r2SCAN molecular dynamics predicts that the recoil ejection of HfF from the surface of amorphous HfO2 (6.7 OH per nm²) after substitution of F for OH at 1.7 per nm² (kick along the outward normal to the group HfF as a whole, which has 5 Hf-O bonds to the surface and whose Hf lies 3.22 Å below the highest atom, 1.19 nm² cell at 0 K, one trajectory after a recoil of 17.91 eV, the departing fragment being the kicked atoms with any ligands that hung on them, less any that have broken away) (remark: may be off, as the trajectory didn't conserve energy well; a learned potential made the glass) has a force pulling the departing fragment back (at 133.3 fs) of -0.56 eV/Å, a force pulling the departing fragment back (at 164.43 fs) of 1.73 eV/Å, a force pulling the departing fragment back (at 198.84 fs) of 0.33 eV/Å, a force pulling the departing fragment back (at 236.04 fs) of -0.23 eV/Å, a force pulling the departing fragment back (at 272.04 fs) of 1.11 eV/Å and a force pulling the departing fragment back (at 305.04 fs) of 0.92 eV/Å.